Calculated properties

Pca2_1 ZrO2 (110) slab in vacuum (8 cation layers), polar axis along c, 2 H2O adsorbed on each surface per 37 Å² cell / r²SCAN+rVV10 (remark: not checked against measurements; sensitive to the arrangement of H) / unsigned vacuum potential jump ΔV_vac between opposite faces 0.01 eV / ionisation energy change ΔIE from the bare film (bulk band-edge reference, two-face average) 0.56 eV